We ran HLE16 on BaCa3OSb2 (I4mm) and found that its m_e* is 0.33 m_0.